First-principles data

Within transition-state theory on RPBE with PBEsol's prefactor, a single Rh adatom at an A-type step on Rh(111) with 50% Bi in the edge row, at every other site (remark: the same calculation in r2SCAN+rVV10 missed its lab check on barriers; the adatom is metastable, as it's lower once it enters or rearranges the surface; the added element's arrangement is assumed; the prefactor is assumed, and may be tenfold off) is found to have an interlayer mass-transport rate per path, exchange mechanism, downward, at 25 °C of 7.8e+08 s⁻¹, an interlayer mass-transport rate per path, exchange mechanism, downward, at 100 °C of 4.3e+09 s⁻¹, an interlayer mass-transport rate per path, exchange mechanism, downward, at 250 °C of 3e+10 s⁻¹ and an interlayer mass-transport rate per path, exchange mechanism, downward, at 400 °C of 8.9e+10 s⁻¹.

Within transition-state theory on r²SCAN+rVV10, a lone Ta adatom on stepped Cu(111) at the B step (triangular microfacet) (remark: this method missed its lab check on barriers; the adatom is metastable, as it's lower once it enters or rearranges the surface; functionals disagree on its spin; the prefactor is assumed, and may be tenfold off; only a scale, as the barrier is under 3 kT) is found to have an interlayer mass-transport rate per path, exchange mechanism, downward, at 25 °C of 2.2e+11 s⁻¹ and an interlayer mass-transport rate per path, exchange mechanism, downward, at 100 °C of 3.3e+11 s⁻¹.

a single Ru adatom at an Ti-decorated B step of Ru(0001) (triangular microfacet, Ti in every third edge site) was studied in transition-state theory on r²SCAN+rVV10 with PBEsol's prefactor (remark: this method missed its lab check on barriers; the adatom is metastable, as it's lower once it enters or rearranges the surface; functionals disagree on its spin; the slab's magnetism may be an artefact; the added element's arrangement is assumed; the prefactor is assumed, and may be tenfold off), where its interlayer mass-transport rate per path, exchange mechanism, downward, at 100 °C equals 1.8e+09 s⁻¹.

a single Ru adatom at a close-packed step of V(110) was studied in transition-state theory on RPBE with PBEsol's prefactor (remark: the same calculation in r2SCAN+rVV10 missed its lab check on barriers; the program warned about an electronic state; the prefactor is assumed, and may be tenfold off), where its interlayer mass-transport rate per path, exchange mechanism, downward, at 25 °C equals 1.8e+06 s⁻¹, its interlayer mass-transport rate per path, exchange mechanism, downward, at 100 °C equals 2.9e+07 s⁻¹, its interlayer mass-transport rate per path, exchange mechanism, downward, at 250 °C equals 6.7e+08 s⁻¹ and its interlayer mass-transport rate per path, exchange mechanism, downward, at 400 °C equals 3.9e+09 s⁻¹.

a lone Mn adatom on stepped Au(111) at the B step (triangular microfacet) was studied in transition-state theory on r²SCAN+rVV10 (remark: this method missed its lab check on barriers; the adatom is metastable, as it's lower once it enters or rearranges the surface; the prefactor is assumed, and may be tenfold off; only a scale, as the barrier is under 3 kT), where its interlayer mass-transport rate per path, exchange mechanism, downward, at 25 °C equals 8e+11 s⁻¹, its interlayer mass-transport rate per path, exchange mechanism, downward, at 100 °C equals 9.9e+11 s⁻¹, its interlayer mass-transport rate per path, exchange mechanism, downward, at 250 °C equals 1.3e+12 s⁻¹ and its interlayer mass-transport rate per path, exchange mechanism, downward, at 400 °C equals 1.4e+12 s⁻¹.

a single Fe adatom at a B step (with a triangular microfacet) of Ag(111) was studied in transition-state theory on RPBE with r²SCAN+rVV10's prefactor (remark: the same calculation in r2SCAN+rVV10 missed its lab check on barriers; the prefactor is assumed, and may be tenfold off; only a scale, as the barrier is under 3 kT), where its interlayer mass-transport rate per path, exchange mechanism, downward, at 25 °C equals 1.3e+11 s⁻¹, its interlayer mass-transport rate per path, exchange mechanism, downward, at 100 °C equals 2.2e+11 s⁻¹, its interlayer mass-transport rate per path, exchange mechanism, downward, at 250 °C equals 4.3e+11 s⁻¹ and its interlayer mass-transport rate per path, exchange mechanism, downward, at 400 °C equals 6.1e+11 s⁻¹.

Within transition-state theory on r²SCAN+rVV10, a single Sb adatom at a close-packed step of Al(100) (remark: this method missed its lab check on barriers; the prefactor is assumed, and may be tenfold off) is found to have an interlayer mass-transport rate per path, exchange mechanism, downward, at 25 °C of 5.4e-08 s⁻¹, an interlayer mass-transport rate per path, exchange mechanism, downward, at 100 °C of 0.00046 s⁻¹, an interlayer mass-transport rate per path, exchange mechanism, downward, at 250 °C of 14 s⁻¹ and an interlayer mass-transport rate per path, exchange mechanism, downward, at 400 °C of 4100 s⁻¹.

Within transition-state theory on r²SCAN+rVV10 with PBEsol's prefactor, a single In adatom at a close-packed step of Nb(110) (remark: this method missed its lab check on barriers; the program warned about an electronic state; the slab's magnetism may be an artefact; the prefactor is assumed, and may be tenfold off) is found to have an interlayer mass-transport rate per path, exchange mechanism, downward, at 25 °C of 3000 s⁻¹, an interlayer mass-transport rate per path, exchange mechanism, downward, at 100 °C of 160000 s⁻¹, an interlayer mass-transport rate per path, exchange mechanism, downward, at 250 °C of 1.5e+07 s⁻¹ and an interlayer mass-transport rate per path, exchange mechanism, downward, at 400 °C of 1.8e+08 s⁻¹.

Within transition-state theory on PBEsol with r²SCAN+rVV10's prefactor, a single Ni adatom at a close-packed step of Pt(100) (remark: the same calculation in r2SCAN+rVV10 missed its lab check on barriers; the prefactor is assumed, and may be tenfold off) is found to have an interlayer mass-transport rate per path, exchange mechanism, downward, at 25 °C of 3.8e-06 s⁻¹, an interlayer mass-transport rate per path, exchange mechanism, downward, at 100 °C of 0.016 s⁻¹, an interlayer mass-transport rate per path, exchange mechanism, downward, at 250 °C of 220 s⁻¹ and an interlayer mass-transport rate per path, exchange mechanism, downward, at 400 °C of 42000 s⁻¹.

a single Zn adatom at an A step (with a square microfacet) of Zn(0001) was studied in transition-state theory on r²SCAN+rVV10 (remark: this method missed its lab check on barriers; the prefactor is assumed, and may be tenfold off; only a scale, as the barrier is under 3 kT), where its interlayer mass-transport rate per path, exchange mechanism, downward, at 250 °C equals 4.7e+10 s⁻¹ and its interlayer mass-transport rate per path, exchange mechanism, downward, at 400 °C equals 8.8e+10 s⁻¹.

a single Pt adatom at a close-packed step of Ta(110) was studied in transition-state theory on r²SCAN+rVV10 with PBEsol's prefactor (remark: this method missed its lab check on barriers; the program warned about an electronic state; the slab's magnetism may be an artefact; the prefactor is assumed, and may be tenfold off), where its interlayer mass-transport rate per path, exchange mechanism, downward, at 25 °C equals 0.00078 s⁻¹, its interlayer mass-transport rate per path, exchange mechanism, downward, at 100 °C equals 0.87 s⁻¹, its interlayer mass-transport rate per path, exchange mechanism, downward, at 250 °C equals 2600 s⁻¹ and its interlayer mass-transport rate per path, exchange mechanism, downward, at 400 °C equals 220000 s⁻¹.